Calculations on YGeNO2 in Imma with r2SCAN meta-GGA yield a hole mass (harmonic mean over directions) of 0.760 m_e.
With SCAN+rVV10, we obtain for BeCdSSe in Pmc21 a hole mass (harmonic mean over directions) of 0.463 m_e.